DFT results

BaSnN2C2S2Cl2 (space group Pm) was studied in DFT (PBEsol), where its average nearest-neighbor distance at the 11-coordinate Sn site equals 3.093 Å.